Computed values

compound & symmetry & case & functional & remark & result \\
\hline
Ba2SrTi3O9 & P-3m1 & - & PBEsol & - & electron band mass 0.56 m_e \\
Rh$_{2}$CoNiTiAl$_{3}$ & Amm2 & - & PBEsol & - & ΔH$_{f}$ -0.79 eV atom⁻¹ \\
TaWMo2S8 & Pmm2 & - & GFN1-xTB (tight binding) & - & DOS within ~0.4 eV of E$_{F}$ 0.370 states/eV per atom \\
K$_{2}$PbP$_{3}$ & R$\bar{3}$m & - & PET-OMat-S (machine-learned potential) & - & bulk modulus B$_{0}$ 38 GPa \\
ordered InSe$_{0.5}$S$_{0.5}$ & R3m & - & r2SCAN+D3(BJ) & doubtful: it includes the strain energy of another functional's geometry & ΔH$_{f}$ -0.70 eV atom⁻¹ \\
Ga2Te2Se & Cc & - & PBE & - & electron band mass 0.15 m_e \\
BeZnO$_{2}$ & I$\bar{4}$2d & (1 1 0) slab, 4.6 Å film & PBE & - & electron affinity 3.51 eV \\
SnBiSbS$_{4}$ & R3m & isolated sheet, 2 layers & LDA & - & cleavage energy E$_{cl}$ 0.28 J/m2 \\
A-type Y2O3 & P-3m1 & N substituting for O (6-fold site), 16.7% N & PBEsol & - & total spin magnetic moment of the cell 1 μ_B; largest on-site spin moment 0.699 μ_B \\
HfZr$_{2}$Ti$_{3}$N$_{6}$ & P1 & neutral N monovacancy (next to 1 Hf, 3 Ti and 2 Zr), 36-atom cell & r²SCAN & - & average outward displacement of the defect's nearest neighbors 0.075 angstrom; maximum host-atom displacement 0.159 angstrom \\
MgMn$_{6}$Sn$_{5}$Ge & P6mm & - & PBEsol & - & net magnetization 1.02 μB per atom \\
corundum-type Ti2O3 & R-3c & (0001) surface, 6.9 Å film & PBE & doubtful: it includes the strain energy of another functional's geometry & surface formation energy 1.61 J/m2 \\